DFT results

With r2SCAN+rVV10, we obtain for Cs2TlRhBr6 (#225) an energy separation between the two highest valence bands of 0.00 eV.

Calculations on La2Pt3AuSi4 (#115) with r2SCAN (remark: metallic, and in good metals electrons carry most of the heat) yield a B/G of 2.31, a longitudinal elastic wave velocity (vl) of 4.70 km s⁻¹, a sound velocity vT (shear mode) of 2.46 km s⁻¹, an average sound speed v_avg of 2.76 km s⁻¹, a θ_Debye of 310 K and a glass limit of κ_lat of 0.76 W/(m K).

With r2SCAN, we obtain for Sr3Zn3Si (#12) an average atomic basin volume of strontium from Bader analysis of 22.5 Å³, an average atomic basin volume of zinc from Bader analysis of 31.2 Å³ and an average atomic basin volume of silicon from Bader analysis of 28.9 Å³.

Calculations on Sc5HfAu6 (#71) with r2SCAN yield a wavelength of the dip in R(λ) of 500 nm and a reflectivity at the dip wavelength of 28 %.

With r2SCAN, we obtain for CaIr2Al4 (Pnma) an electric field gradient (EFG) Vzz at calcium nuclei of 2.24 ×10²¹ V/m², a ηQ(Ca) of 0.10, an absolute value of eQV_zz/h at the calcium nucleus of 2.21 MHz and a maximum calcium nuclear quadrupole resonance (NQR) frequency of 0.472 MHz.

With r2SCAN shifted to the HSE06 gap, we obtain for PbHgTc2O8 (R-3m) a theoretical energy difference ΔE (absorption onset minus band gap) of 0.01 eV, a threshold energy for direct absorption of 10 per micrometer of 2.08 eV, a coefficient of direct absorption for 589 nm light of 13 per μm and an ideal PCE at 0.5 μm absorber thickness (direct transitions only) of 28.7 %.

Calculations on Ca3Ag2In9 (Immm) with r2SCAN yield an unscreened Drude plasma frequency ħω_p of 3.43 eV, a smallest principal Drude plasma energy ħω_p of 2.63 eV, an energy of the lowest-lying plasmon of 11.35 eV, a −Re(ε)/Im(ε) at a wavelength of 633 nm of 0.23, a solar absorptivity of the opaque material of 34 % and a luminous transmittance of a 10 nm thick film of 15 %.

With r2SCAN, we obtain for La2MgRh2 (P4/mbm) a plasma frequency of 2.28 eV, a vF,rms of 4.49 ×10⁵ m/s, a ρ0λ product of 45.7 ×10⁻¹⁶ Ω m², an ωp,min of 1.57 eV, a largest principal value of ωp of 2.56 eV and an electrical resistivity times electron mean free path (ρ·λ) for transport along the best axis of 37.5 ×10⁻¹⁶ Ω m².

With r2SCAN, we obtain for Ir2HfGa (#139) a bulk modulus B0 of 236 GPa.

Calculations on PrCuS2 (#14) with r2SCAN yield a C44 of 44.8 GPa, a C55 of 37.0 GPa, a C66 of 52.8 GPa, a C15 of 3.4 GPa, a C25 of -2.4 GPa and a C35 of -4.7 GPa.

With r2SCAN, we obtain for LaRuIn5 (#123) a bulk modulus B0 of 74 GPa.

With r2SCAN, we obtain for Ca2MgIr3Ga4 (#115) a ρλ product along the least favorable axis of 27.7 ×10⁻¹⁶ Ω m².

With r2SCAN, we obtain for Sr2ZrRuO6 (Fm-3m) a volume of 13.1 A^3/atom.

With r2SCAN, we obtain for CaPd2Au5 (#55) a ΔHf of -0.36 eV atom⁻¹.

With r2SCAN, we obtain for NaCuHfTeSe2 (#63) a volume of 24.0 A^3/atom.

With r2SCAN+U, we obtain for WP3O9 (Cc) a hole band mass in a direction inclined at 3° to [001] of 5.2 m_0, a hole effective mass at 3° from the a* axis of 10 m_0 and a mh* along b of 15 m_0.